DFT results

formula	symmetry	functional	formation energy [eV per atom]
CsMn2SbBr2	P-1, no. 2	r2SCAN+rVV10	-0.99